Calculations on monoclinic Mg8Ga2Si [C2/m] with DFT-r2SCAN yield an electric field gradient (EFG) V_zz at gallium nuclei of 3.00 ×10²¹ V/m², an electric field gradient asymmetry η at the gallium nucleus of 0.82, a Ga quadrupolar coupling magnitude of 12.4 MHz, a highest nuclear quadrupole resonance frequency of gallium of 6.86 MHz, an electric field gradient (EFG) V_zz at silicon nuclei of 1.38 ×10²¹ V/m² and an electric field gradient asymmetry η at the silicon nucleus of 0.20.